| compound | symmetry | method | result |
|---|---|---|---|
| TlCdAlF6 | Imma | DFT-r2SCAN | electron effective mass me* along the a direction 0.77 m_0; electron m* (∥ b) 0.90 m_0; electron effective mass along c 1.9 m_0 |
| GaYGe2 | P4/mmm | DFT-r2SCAN | volume 20 Å³ per atom |